{"compound": "Sn3Ge2", "space_group": "C2, No. 5", "system": "Sb-on-Sn substitution (site 1 of 6), 1 of 18 replaced", "method": "DFT (PBEsol)", "substitution energy [eV]": 0.30}
{"compound": "TaV2N(001)", "space_group": "C2/m, No. 12", "system": "5.6 Å slab", "method": "PBEsol+SOC", "E_surf [J/m^2]": 3.72}
{"compound": "B2 ScPd", "system": "Au-on-Pd substitution, 1 of 16 replaced", "method": "DFT (PBEsol)", "DOS within ~0.4 eV of E_F [states/eV per atom]": 0.719}
{"compound": "Ga8Te3Se5", "space_group": "Pm, No. 6", "system": "Br-on-Te substitution (site 1 of 3), 1 of 6 replaced", "method": "optB86b-vdW", "calculated E_LUMO − E_HOMO [eV]": 0.000}